ZrSnTe4 (C2/m, no. 12) by rVV10 → mean distance from Sn to its 8 nearest neighbours 3.278 Å